First-principles data

Formula  Symmetry  Theory  Result
MnSc2O4  Cmcm  r2SCAN+U  G 39 GPa; Young modulus 108 GPa
Ti4Ta2Sn3C4  P-6m2  DFT (LDA)  heat of formation -0.8 eV/atom